DFT results

Q: What does r2SCAN give for SrGeIrO₆ (P-31c, #163)?
A: The effective mass of holes in the a–b plane is 4.0 mₑ and the hole effective mass along [001] is 5.9 mₑ.

Q: What does r2SCAN+rVV10 give for K5AtCl4 (R-3m)?
A: The effective mass of holes in the a–b plane is 1.2 mₑ.